| compound | symmetry | functional | result |
|---|---|---|---|
| monoclinic Mo2SSe2Te | Pm | rVV10 | V/N 22.0 A^3/atom |
| tetragonal GaLi2BSe4 | I-4 | PBEsol0 | computed energy band gap 4.02 eV |